Computed values

At the DFT-r2SCAN level, RaCu2O2 [I41/amd] shows a misfit strain for the best symmetry-preserving match to Si(001) of 7.1 %, a minimal coincident interface area (MCIA) with Si(001) at 2% tolerance of 133 Å², an in-plane strain for the best simple symmetry-conserving match to the silicon (001) substrate of 7.1 % and a strain ε at the optimal simple lattice match with Si(001) of 7.1 %. According to DFT-r2SCAN, chalcopyrite copper aluminum ditelluride has a misfit strain for the best symmetry-preserving match to Si(001) of 9.9 %, a minimal coincident interface area (MCIA) with Si(001) at 2% tolerance of 74 Å², an in-plane strain for the best simple symmetry-conserving match to the silicon (001) substrate of 9.89 % and a strain ε at the optimal simple lattice match with Si(001) of 9.9 %. At the DFT-r2SCAN level, luzonite Ga3AlAs4 [P-43m] shows a misfit strain for the best symmetry-preserving match to Si(001) of 4.0 %, a minimal coincident interface area (MCIA) with Si(001) at 2% tolerance of 133 Å², an in-plane strain for the best simple symmetry-conserving match to the silicon (001) substrate of 3.99 % and a strain ε at the optimal simple lattice match with Si(001) of 4.0 %. At the DFT-r2SCAN level, AlCdAgTe3 [I-42d, tetragonal] shows a misfit strain for the best symmetry-preserving match to Si(001) of 15.3 %, an in-plane strain for the best simple symmetry-conserving match to the silicon (001) substrate of 15.33 % and a strain ε at the optimal simple lattice match with Si(001) of 15.3 %. At the DFT-r2SCAN level, BiKF4 [P4/mmm, tetragonal] shows a misfit strain for the best symmetry-preserving match to Si(001) of 3.3 %, a minimal coincident interface area (MCIA) with Si(001) at 2% tolerance of 148 Å², an in-plane strain for the best simple symmetry-conserving match to the silicon (001) substrate of 3.3 % and a strain ε at the optimal simple lattice match with Si(001) of 3.3 %. At the DFT-r2SCAN level, HfSiO4 [I41/amd] shows a misfit strain for the best symmetry-preserving match to Si(001) of 17.0 %, a minimal coincident interface area (MCIA) with Si(001) at 2% tolerance of 148 Å², an in-plane strain for the best simple symmetry-conserving match to the silicon (001) substrate of 17.0 % and a strain ε at the optimal simple lattice match with Si(001) of 15.9 %.